compound  symmetry  system  functional  substitution energy [eV]
InSiTe3  P-31m  Rh substituting for Te, 1 in 18  MACE-MPA-0+D3(BJ) (machine-learned potential)  1.5
Ta-Nb-W-Mo compound TaNb₂W₄Mo  Pmmm  Ti_Nb center, 1 in 8  PET-MAD-S 1.6 (machine-learned potential)  -0.2